First-principles data

HSE gives the (100) surface of Sr9Cu2Zn4O14 [C2/m] (ending in O over SrO2, from the bulk band edges) an E_vac − E_CBM of 0.88 eV.

HSE predicts that a (10-2)-oriented surface of ordered Hf0.25Ti0.75O2 [P-1] (top layer HfTiO6, then 2 Ti, from the bulk band edges) has an E_vac − E_CBM of 3.54 eV.

r2SCAN with HSE06 band edges predicts that Cd vacancy in MgCd2ZnO4 [Imma] (site 4a at 0 0 0, in the growth that favours it most) has a defect formation energy E^f for a mid-gap Fermi level of 2.09 eV.

r2SCAN with HSE06 band edges gives A-type Dy2O3 a p-type doping limit above the VBM of 1.36 eV and an n-type doping limit below the CBM of 0.08 eV.